Calculated properties

ZnAs$_2$F$_8$ (C2/c)
functional: r2SCAN+rVV10
hole mass (along b): 3.9 m_e
hole mass (at 10° from the normal to the ab plane): 8.0 m_e
hole mass (at 10° from a): 18 m_e

monoclinic K3 Nd2 Se6 Sm1 (C2/m)
functional: r2SCAN+rVV10
hole mass (along b): 0.54 m_e
hole mass (along a): 0.54 m_e
hole mass (normal to the ab plane): 2.7 m_e

LiMnInCl$_4$ (P2$_1$/m)
functional: r2SCAN+U+rVV10
hole mass (along c): 1.5 m_e
hole mass (along b): 2.4 m_e
hole mass (normal to the bc plane): 20 m_e

K$_6$Pd$_3$Br$_4$Cl$_8$ (Amm2)
functional: r2SCAN+rVV10
hole mass (along a): 1.3 m_e

Na$_2$CuF$_6$ (P2$_1$/c)
functional: r2SCAN
hole mass (along b): 15 m_e
hole mass (along a): 16 m_e

Fe$_2$SbBr$_8$ (C2/m)
functional: r2SCAN+U+rVV10
hole mass (at 22° from c): 0.62 m_e
hole mass (along [101]): 2.8 m_e
hole mass (along b): 6.6 m_e

monoclinic NiPO4 (#14)
functional: r2SCAN+U
hole mass (at 8° from the normal to the bc plane): 4.8 m_e
hole mass (along b): 7.4 m_e
hole mass (at 8° from c): 16 m_e

BaSrMgP$_2$ (Cmc2$_1$)
functional: r2SCAN+rVV10
hole mass (along a): 0.40 m_e
hole mass (along b): 1.8 m_e
hole mass (along c): 2.0 m_e

Ca$_3$SnS$_4$ (P4/mmm)
functional: r2SCAN
hole mass (in the ab plane): 0.079 m_e
hole mass (along c): 36 m_e

Rb$_4$PbP$_2$Se$_8$ (Ibam)
functional: r2SCAN+rVV10
hole mass (along c): 2.1 m_e
hole mass (along a): 5.8 m_e
hole mass (along b): 9.8 m_e

BeP$_2$O$_6$ (C222$_1$)
functional: r2SCAN
hole mass (along c): 3.7 m_e
hole mass (along a): 3.8 m_e
hole mass (along b): 4.4 m_e

C$_{10}$H$_{11}$AuIN$_3$ (P$\bar{1}$)
functional: r2SCAN+rVV10
hole mass (along a): 0.29 m_e
hole mass (at 17° from b): 18 m_e